Simulation summary

Compound	Space group	System	Theory	Remark	Result
cubic BAs	-	H interstitial defect (H_i), ground-state configuration along the migration path	DFT (PBEsol)	not checked against measurements	V_rel (q = -1, E_F = VBM) 5.6 Å³; charge-state -1 relaxation volume, Fermi level pinned to the conduction band edge 6.7 Å³
gaseous SiF3(hfac)⁻	-	doublet, anion of: trifluoro(hexafluoroacetylacetonato)silane	ωB97X-D3(BJ)	-	ZPE 2.067 eV
HfZrO4	P2_1	B substituting for Hf (B_Hf), atomically ordered alloy	r²SCAN with HSE06 band edges	a charge may not be stable; the host's gap may be too narrow; the carriers probably lie mostly on the host's atoms; this method missed its lab check	(+2/+1) CTL above the VBM 0.76 eV; (+2/+1) CTL below the CBM 4.95 eV
gas-phase protolysis Rh(C2H4)2Cp + N2H4 → Rh(NH2NH)(C2H4)2 + CpH	-	-	ωB97M-V//ωB97X-D3(BJ)	this method missed its lab check on activation energies	activation enthalpy ΔH‡ at 298 K for the singlet pathway from isolated reactants 141.9 kJ mol⁻¹